With PBEsol on r2SCAN geometries, we obtain for Re on Pd's site in amorphous Pd80Si20 (mean over sites) (remark: not checked against measurements; a learned potential made the glass; only 1 site gave a value; sites were chosen for an easy hop of the host's atom) a migration barrier into a neighboring Pd vacancy of 0.48 eV.
Calculations on silica (P41212) (α-cristobalite, shear on (001) along [010], other stresses relaxed) with PBEsol (remark: the same calculation in r2SCAN missed its lab check; the functionals may not fail in the same way; the crystal gives way abruptly) yield an ideal shear strength (ISS) taken as the first peak in true stress of 2.84 GPa.